{"compound": "Zr3S5Te", "system": "antimony at the sulfur position (site 1 of 2) in a sheet, substituted fraction x = 1/20", "method": "DFT-PBEsol", "work function φ [eV]": 5.6}
{"compound": "LaCuIn(10-10)", "space_group": "#189", "system": "6.4 Å slab", "method": "DFT-r2SCAN", "work function φ [eV]": 2.7}
{"compound": "SrPt2Ge(10-10)", "space_group": "#194", "system": "3.8 Å slab", "method": "r2SCAN+SOC", "work function φ [eV]": 4.4}
{"compound": "Pd3Ni3Ge2Si(10-10)", "space_group": "#189", "system": "21.5 Å slab", "method": "N12", "work function φ [eV]": 4.3}